{"compound": "WMo3Se8", "space_group": "Pmm2", "system": "-1.5% biaxial strain in the (010) plane", "method": "r²SCAN+rVV10", "orientationally averaged effective hole mass (harmonic average) [m_e]": 1.009}
{"compound": "PtCoO₂", "space_group": "R3̄m, #166", "method": "DFT-PBE", "remark": "doubtful", "DOS within ~0.2 eV of EF [states/eV per atom]": 0.156}
{"compound": "Ta₂NbPC₂", "space_group": "Pm, #6", "system": "on the lattice of Ta2NbPN2", "method": "vdW-DF-cx", "DOS within ~0.2 eV of EF [states/eV per atom]": 0.578}
{"compound": "InAlBi2", "space_group": "R-3m", "system": "+3% uniaxial strain along [0001]", "method": "DFT (LDA)", "DOS within ~0.2 eV of EF [states/eV per atom]": 0.600, "Fermi velocity averaged over the Fermi surface [10⁵ m/s]": 8.144}